DFT results

underdense amorphous InGaZnO4 of density 4.75 g/cm³, Zn atom (bonded to 4 O at 1.91 to 2.09 Å), defect-free, melt-quenched sample 7 by r2SCAN (remark: such values missed their lab check; a learned potential made the glass; the sign means little, as η is near 1) => C_Q(⁶⁷Zn) 24.2 MHz, asymmetry parameter η of the electric field gradient tensor 0.94